Simulation summary

formula & symmetry & functional & remark & energy of mixing from Cd5ZnS4Se2 and Cd5ZnTe4Se2 in the Cm structure [meV/atom] \\
\hline
ZnCd$_5$Te$_3$SSe$_2$ & #8 & HISS+SOC & doubtful: it includes the strain energy of another functional's geometry & 11.38 \\